Calculated properties

An O_i-H_i pair in zinc-blende SiGe (alloy with ordered site occupancies, energetically preferred defect structure taken separately for each charge) was studied in hybrid DFT (HSE06) (remark: not checked against measurements), where its (+1/-1) CTL above the VBM equals 0.67 eV, its pressure coefficient of the energy separation from the VBM up to the (+1/-1) level equals -16 meV/GPa and its pressure coefficient of EC − ε(+1/-1) equals -2 meV/GPa. The etch step CF4(g) → CF3 (on 1 Cu) + F (on 3 Cu) (CF4 breaking its C-F bond) on clean Cu(111) slab (in-plane supercell area: 0.88 nm2) was studied in rev-vdW-DF2//r2SCAN+rVV10 (remark: not checked against measurements), where its activation energy from the adsorbed state equals 1.82 eV, its transition-state energy vs. reactants at infinite separation equals 1.70 eV, its backward reaction barrier equals 1.48 eV and its highest overall barrier between any state and a later state on the energy profile equals 1.82 eV.